## tetragonal Ta$_4$Pt$_5$Pd [P4/mmm, no. 123]
PET-MAD-S 1.6 (machine-learned potential) results
elastic stiffness constant C$_{44}$: 111.6 GPa
VRH Poisson's ratio: 0.304
longitudinal wave speed c$_L$ in a polycrystal: 4.331 km s⁻¹
polycrystalline transverse sound velocity: 2.297 km s⁻¹
Θ$_D$ (elastic): 303.6 K

## hexagonal Sc$_3$O [P6$_3$22, no. 182]
RPA@r2SCAN results
enthalpy of formation: -1.53 eV/atom

## tetragonal Li$_2$MnCl$_4$ [I-4, no. 82]
LDA+U results
magnetic moment per atom: 0.71 Bohr magnetons per atom

## cubic PdFe$_{15}$ [Pm-3m, no. 221]
MACE-MPA-0 (machine-learned potential) results
V/N: 12.1 Å3/atom

## monoclinic Y$_2$TaMoCSi$_2$ [Cm, no. 8]
PET-OMat-S (machine-learned potential) results
enthalpy of formation: -0.65 eV/atom

## orthorhombic Mn$_3$FeV$_2$Al$_2$ [Fmmm, no. 69]
PBEsol+SOC results
remark: doubtful
density of electronic states g(E) within roughly 0.2 eV on either side of the Fermi level: 0.725 states/eV per atom
largest local magnetic moment (spin contribution): 1.281 μ_B
largest single-atom μ$_{orb}$ (magnitude): 0.027 μ_B

## monoclinic Ti$_2$CdI$_4$ [C2/m, no. 12]
GGA-PBEsol results
remark: without LO-TO splitting
ω$_{max}$(Γ): 280 cm-1

## tetragonal Ti$_2$Co$_4$GeAl [P4/mmm, no. 123]
OFR2 results
magnetic moment per atom: 0.38 Bohr magnetons per atom

## orthorhombic Zr$_2$VN$_3$ [Immm, no. 71], +0.5% strain applied along the [100] axis
SevenNet-0 (machine-learned potential) results
V/N: 11.2 Å3/atom

## cubic LiZrIrSn [F-43m, no. 216]
HSE results
K$_0$: 156 GPa

## triclinic C$_{11}$H$_{20}$N$_2$S$_3$ [P1, no. 1]
HSE06+D3(BJ) results
calculated E$_g$: 3.41 eV

## TaTiNbMo3 [P2/m]
PET-MAD-S 1.6 (machine-learned potential) results
enthalpy of formation: -0.10 eV/atom

## orthorhombic CsUTiTe$_5$ [Pmma, no. 51], (001) in-plane biaxial strain of +0.8%
HSE results
density of electronic states g(E) within roughly 0.4 eV on either side of the Fermi level: 0.293 states/eV per atom
spin polarisation near the Fermi level: 18.84 %
largest local magnetic moment (spin contribution): 2.087 μ_B

## trigonal TiMo$_2$Si$_3$C$_6$ [P3m1, no. 156]
r²SCAN results
D$_{calc}$: 4.740 g/cm3
average nearest-neighbor distance: 1.934 angstrom
lattice parameter along the a axis: 3.153 angstrom
c lattice constant: 16.12 angstrom
average Ti-site bond length (4 nearest neighbors): 2.007 angstrom

## rhombohedral BaLi$_4$Sb$_2$ [R-3m, no. 166], shear strain of +2.25% between the [0001] and [11-20] directions
PET-OMat-S+D3(BJ) (machine-learned potential) results
strain energy: 0.668 meV atom⁻¹
tangential stress: 0.394 GPa

## monoclinic RhCo$_2$Ni$_8$ [C2/m, no. 12], -2.4% (010) biaxial strain, out-of-plane dimension fixed
PET-OMat-S (machine-learned potential) results
strain energy: 17.52 meV atom⁻¹
average in-plane normal stress (+ tensile, − compressive): -11.13 GPa